First-principles data

CuNi40IrTe32 (Pm) by r²SCAN (remark: the magnetic order is undecided) -> total magnetic moment per atom 0.0 μB/atom